Bi1 Na3 Se6 Tm2 (C2/m)
functional: r2SCAN+rVV10 shifted to the HSE06 gap
refractive index n for 589 nm light polarised normal to (001): 2.64
b-axis refractive index at 589 nm: 2.87
na(589 nm): 2.87

B1 Ga1 O4 Sn1 (Pnma)
functional: r2SCAN shifted to the HSE06 gap
na(589 nm): 2.00
b-axis refractive index at 589 nm: 2.17
refractive index along the c axis at 589 nm: 2.03

Br8 H2 Pu1 Rb1 (P-1)
functional: r2SCAN+rVV10 shifted to the HSE06 gap
refractive index n at 46° from [100] (λ = 589 nm): 2.05
n (λ = 589 nm, E at 44° to c): 2.06
589 nm refractive index along an indicatrix axis inclined at 45° to b: 2.48

I1 Nd1 O6 Sr1 (P-31c)
functional: r2SCAN shifted to the HSE06 gap
RI at 589 nm (polarization ⊥ c): 1.86
refractive index along the c axis at 589 nm: 1.76

Cs2 F12 Rb1 Rh3 (R-3m)
functional: r2SCAN shifted to the HSE06 gap
RI at 589 nm (polarization ⊥ c): 1.76
refractive index along the c axis at 589 nm: 1.67

Ag1 Fe1 O7 P2 (P2_1/c)
functional: r2SCAN+U shifted to the HSE06 gap
refractive index at 589 nm nearly normal to the bc plane: 1.83
n (λ = 589 nm, E at 8° to c): 1.85
b-axis refractive index at 589 nm: 1.85

Co1 Mg30 O32 Sn1 (P4/mmm)
functional: r2SCAN+U shifted to the HSE06 gap
RI at 589 nm (polarization ⊥ c): 1.80
refractive index along the c axis at 589 nm: 1.88

Sr3Fe2O6 (R-3c)
functional: r2SCAN+U shifted to the HSE06 gap
RI at 589 nm (polarization ⊥ c): 2.03
refractive index along the c axis at 589 nm: 2.23

Li2OsBr6 (P-31m)
functional: r2SCAN+rVV10 shifted to the HSE06 gap
RI at 589 nm (polarization ⊥ c): 2.15
refractive index along the c axis at 589 nm: 2.44

C13H9ClN2O2S (P-1)
functional: r2SCAN+rVV10 shifted to the HSE06 gap
589 nm refractive index along an indicatrix axis inclined at 25° to b: 1.57
n (λ = 589 nm, E at 41° to c): 2.02
refractive index n at 52° from [100] (λ = 589 nm): 2.23

C6H5BrN2O2 (Pna21)
functional: r2SCAN+rVV10 shifted to the HSE06 gap
na(589 nm): 2.13
b-axis refractive index at 589 nm: 2.46
refractive index along the c axis at 589 nm: 1.75

Ag2SiSe3 (Cmc21)
functional: r2SCAN+rVV10 shifted to the HSE06 gap
na(589 nm): 3.04
b-axis refractive index at 589 nm: 3.03
refractive index along the c axis at 589 nm: 3.19

Fr4 S4 V1 (P4_2/nmc)
functional: r2SCAN+rVV10 shifted to the HSE06 gap
RI at 589 nm (polarization ⊥ c): 2.01
refractive index along the c axis at 589 nm: 1.84

γ-manganese tetraphosphide
functional: r2SCAN shifted to the HSE06 gap
refractive index n at 31° from [100] (λ = 589 nm): 4.16
b-axis refractive index at 589 nm: 4.26
n (λ = 589 nm, E at 35° to c): 4.53

As2 Bi1 O8 Y1 (I-4m2)
functional: r2SCAN shifted to the HSE06 gap + spin-orbit coupling
RI at 589 nm (polarization ⊥ c): 1.99
refractive index along the c axis at 589 nm: 2.05

Br8 Ge2 Na1 Pu1 (P2/m)
functional: r2SCAN+rVV10 shifted to the HSE06 gap
refractive index n at 38° from [100] (λ = 589 nm): 2.09
b-axis refractive index at 589 nm: 2.10
n (λ = 589 nm, E at 38° to c): 2.15